Computed values

Within r²SCAN, MgPd<sub>3</sub>Sn (space group C2/c, No. 15) is found to have a real part of the dielectric function at 633 nm of -7.7 and a dielectric loss factor ε″ at 633 nm wavelength of 9.0.
ZrRhPtAu (space group Pmmm, No. 47) was studied in r²SCAN, where its real part of the dielectric function at 633 nm equals 26 and its dielectric loss factor ε″ at 633 nm wavelength equals 41.
Within r²SCAN, Li<sub>3</sub>MgHg<sub>2</sub> (space group P-3m1, No. 164) is found to have a real part of the dielectric function at 633 nm of -20 and a dielectric loss factor ε″ at 633 nm wavelength of 15.
Within r²SCAN, Sc<sub>3</sub>OsZn<sub>2</sub> (space group Cmmm, No. 65) is found to have a real part of the dielectric function at 633 nm of 12 and a dielectric loss factor ε″ at 633 nm wavelength of 17.
Within r²SCAN, Ag6Ga2Al3 (space group R-3m) is found to have a real part of the dielectric function at 633 nm of -21 and a dielectric loss factor ε″ at 633 nm wavelength of 18.
Within r²SCAN, Sr<sub>2</sub>AgGa<sub>4</sub>Al<sub>3</sub> (space group P-4m2, No. 115) is found to have a real part of the dielectric function at 633 nm of 2.3 and a dielectric loss factor ε″ at 633 nm wavelength of 19.
Within r²SCAN, spinel CuCr<sub>2</sub>Se<sub>4</sub> is found to have a real part of the dielectric function at 633 nm of 9.0 and a dielectric loss factor ε″ at 633 nm wavelength of 8.5.
Ti<sub>3</sub>CrRh<sub>2</sub> (space group Cmmm, No. 65) was studied in r²SCAN, where its real part of the dielectric function at 633 nm equals -2.9 and its dielectric loss factor ε″ at 633 nm wavelength equals 38.
SrScIr<sub>4</sub> (space group F-43m, No. 216) was studied in r²SCAN, where its real part of the dielectric function at 633 nm equals -12 and its dielectric loss factor ε″ at 633 nm wavelength equals 42.
Within r²SCAN, Ca2NiAl4Si2 (space group I4/mmm) is found to have a real part of the dielectric function at 633 nm of 17 and a dielectric loss factor ε″ at 633 nm wavelength of 20.
Within r²SCAN, Pd<sub>2</sub>Pt<sub>2</sub>Cu (space group R-3m, No. 166) is found to have a real part of the dielectric function at 633 nm of -18 and a dielectric loss factor ε″ at 633 nm wavelength of 20.
Sr<sub>3</sub>Ag<sub>3</sub>Zn<sub>2</sub> (space group Cmcm, No. 63) was studied in r²SCAN, where its real part of the dielectric function at 633 nm equals -11 and its dielectric loss factor ε″ at 633 nm wavelength equals 13.
Within r²SCAN+rVV10, SrCa<sub>2</sub>Cu<sub>2</sub> (space group Cmc2<sub>1</sub>, No. 36) is found to have a real part of the dielectric function at 633 nm of -9.9 and a dielectric loss factor ε″ at 633 nm wavelength of 7.0.
Within r²SCAN, Mg<sub>2</sub>PdAu (space group Fm-3m, No. 225) is found to have a real part of the dielectric function at 633 nm of -11 and a dielectric loss factor ε″ at 633 nm wavelength of 6.2.
Within r²SCAN, DyZnTl (space group P6<sub>3</sub>/mmc, No. 194) is found to have a real part of the dielectric function at 633 nm of -3.0 and a dielectric loss factor ε″ at 633 nm wavelength of 17.
Ca2Ir4Ga3Al (space group P-4m2) was studied in r²SCAN, where its real part of the dielectric function at 633 nm equals -1.6 and its dielectric loss factor ε″ at 633 nm wavelength equals 23.
Within r²SCAN, GeP<sub>4</sub> (space group P2<sub>1</sub>/c, No. 14) is found to have a real part of the dielectric function at 633 nm of 14 and a dielectric loss factor ε″ at 633 nm wavelength of 22.
Within r²SCAN, LaPt (space group Pnma, No. 62) is found to have a real part of the dielectric function at 633 nm of 6.5 and a dielectric loss factor ε″ at 633 nm wavelength of 12.
SrPtGa (space group P6<sub>3</sub>/mmc, No. 194) was studied in r²SCAN, where its real part of the dielectric function at 633 nm equals -6.4 and its dielectric loss factor ε″ at 633 nm wavelength equals 11.
Within r²SCAN, ScMg<sub>2</sub>Pd<sub>9</sub> (space group P4/mmm, No. 123) is found to have a real part of the dielectric function at 633 nm of 5.7 and a dielectric loss factor ε″ at 633 nm wavelength of 21.
Ca<sub>3</sub>Ge<sub>3</sub>Si (space group C2/m, No. 12) was studied in r²SCAN, where its real part of the dielectric function at 633 nm equals 6.4 and its dielectric loss factor ε″ at 633 nm wavelength equals 13.
Within r²SCAN, FePd<sub>2</sub>Pt<sub>2</sub> (space group I4/mmm, No. 139) is found to have a real part of the dielectric function at 633 nm of -18 and a dielectric loss factor ε″ at 633 nm wavelength of 24.
Pu2BrF4 (space group R-3m) was studied in r²SCAN+U, where its real part of the dielectric function at 633 nm equals 3.9 and its dielectric loss factor ε″ at 633 nm wavelength equals 0.20.
Within r²SCAN+rVV10, Ba3InO (space group Pm-3m) is found to have a real part of the dielectric function at 633 nm of 1.2 and a dielectric loss factor ε″ at 633 nm wavelength of 9.0.